With HISS, we obtain for Nb substituting for Ti (site 4 of 8) in Al2C3N3Ti8 [P3m1, trigonal] (doped with 4.17% niobium) an electronic DOS in a window of about ±0.4 eV centered on the Fermi energy of 0.292 states/eV per atom.
With rev-vdW-DF2, we obtain for Hf2NbS3Te3 [P3m1, trigonal] an electronic DOS in a window of about ±0.4 eV centered on the Fermi energy of 0.423 states/eV per atom.
With HSE06, we obtain for Y4InGa3Al8 [I4/mmm] an electronic DOS in a window of about ±0.4 eV centered on the Fermi energy of 0.295 states/eV per atom and an YGaAl2–YInAl2 mixing energy (P4/mmm endmembers as reference) of 2.730 meV per atom.
With LDA, we obtain for titanium copper boride (TiCuB) [Cmcm, orthorhombic] an electronic DOS in a window of about ±0.4 eV centered on the Fermi energy of 0.327 states/eV per atom.